## Σ9 (111)/(-1-15)[1-10] asymmetric tilt grain boundary in bcc Nb
r2SCAN meta-GGA results
d_min(Nb-Nb): 2.53 Å